First-principles data

1. SiO2/Si(001), Si atom (bonded to 3 O at 1.64 to 1.65 Å and 1 Si at 2.36 Å; 1.3 Å from the defect's centre; 1.0 Å into the amorphous SiO2 from the interface) at a regular Si-Si bond with added F (charge -1; 0.3 Å into the amorphous SiO2 from the interface) in a stack: r2SCAN ΔSCF on HSE06 geometries (remark: atoms' shifts narrowly missed their lab check; one small model of the interface; the passivant doesn't stay bonded at the defect; the frozen core made Si's shifts 12% too large in test molecules) EB(Si 2p, with defect) − EB(Si 2p, same atom without defect) -0.49 eV
2. SiO2 on (1-100) 4H-SiC, Si atom (bonded to 3 O at 1.62 to 1.69 Å and 1 Si at 2.48 Å; 1.2 Å from the defect's centre; 3.7 Å into the amorphous SiO2 from the interface) at an O vacancy (charge 0; 2.6 Å into the amorphous SiO2 from the interface) in a stack: PBEsol ΔSCF on HSE06 geometries (remark: atoms' shifts narrowly missed their lab check; one small model of the interface; the frozen core made Si's shifts 12% too large in test molecules) EB(Si 2p, with defect) − EB(Si 2p, same atom without defect) -0.71 eV, Si 2p ΔBE, initial-state part (with defect minus without, same atom) -0.08 eV, final-state relaxation contribution to the Si 2p BE shift vs. the same atom with no defect -0.63 eV